Simulation summary

We ran HSE06 hybrid DFT on KAuTe [Pmma] and found that its calculated E<sub>g</sub> (direct) is 1.35 eV.